| Formula | System | Theory | Remark | Result |
|---|---|---|---|---|
| antiparallel bilayer of CdI2-type ZnCl2 on GaS in AbbA CbA stacking | sites lettered from the bottom, anions in capitals, strained to a common lattice | r2SCAN+rVV10 | not checked against measurements | sliding energy relative to the AbbA BaC registry 1.84 meV per unit cell; interlayer separation measured between the facing planes of atoms 3.160 Å; potential step (top vacuum minus bottom vacuum) 83.5 mV; rigid-layer shear mode frequency 16.3 cm-1; rigid-layer compressional mode frequency 32.2 cm-1; bottom-to-top interlayer electron transfer Δn -2.11 ×10¹² cm⁻² |
| bilayer of HfSSe (S-Hf-Se from the bottom) on GaSe with its upper layer shifted 7/12 of the cell's long diagonal from AbbA AcB stacking | sites lettered from the bottom, anions in capitals, strained to a common lattice, AbbA BaC is at 1/3 | r2SCAN+rVV10 | not checked against measurements | sliding energy relative to the AbbA BaC registry 0.14 meV per unit cell; interlayer separation measured between the facing planes of atoms 3.224 Å; potential step (top vacuum minus bottom vacuum) -83.7 mV |
| bilayer of PtSSe (S-Pt-Se from the bottom) on GaS midway between AbbA BaC and AbbA CbA stacking | sites lettered from the bottom, anions in capitals, strained to a common lattice | r2SCAN+rVV10 | not checked against measurements | sliding energy relative to the AbbA BaC registry 15.10 meV per unit cell; interlayer separation measured between the facing planes of atoms 3.180 Å; potential step (top vacuum minus bottom vacuum) 592.4 mV |